At the r²SCAN+rVV10 level, FE Hf0.5Zr0.5O2(001) (Pca2_1) between Si-terminated CoSi2(001) plates with no voltage across them (8 cation planes thick, ordered alloy, fluorite-type CoSi2 strained to fit the film, abrupt single-domain model, polarization counted from cubic fluorite, with 1/2 H added for each outermost cation at its top interface, polarized away from the top interface, at the interface that the polarization points toward) (remark: not checked against measurements; the electrode is strained by up to 5.1%) shows an areal density of Zr(film)–Si(electrode) contacts of 15.1 per nm², a shortest Zr(film)–Si(electrode) distance of 2.82 Å and a mean interfacial bond length between film Zr and electrode Si of 2.93 Å.